Q: What does PET-MAD-S 1.6 (machine-learned potential) give for Cd2LaInSi [I4mm, no. 107]?
A: The heat of formation is -0.4 eV per atom.